Computed values

r2SCAN predicts that V_O near the orthorhombic Hf0.5Zr0.5O2(100)/amorphous Al2O3 interface (in the amorphous Al2O3, 0.0 Å away from interface 1) (remark: one site in one model; the glass itself may hold the carrier; the same calculation in HSE06 missed its lab check) has a (+1/0) charge transition level above the VBM of orthorhombic Hf0.5Zr0.5O2 of 3.74 eV.